LuRhO3 (Pnma) by HSE -> calculated VBM–CBM gap 2.81 eV [measured: band gap 2.2 eV (perovskite, approximate)]
SrCa2Ga4 (Immm, #71) by r²SCAN -> calculated VBM–CBM gap 0.00 eV
hawleyite (cadmium(II) sulfide) by DD-r²SCANH with spin-orbit coupling -> calculated VBM–CBM gap 2.59 eV [measured: band gap 2.42 eV (sphalerite, 298 K)]
OsAs12O20 (I23, #197) by r²SCAN -> calculated VBM–CBM gap 1.07 eV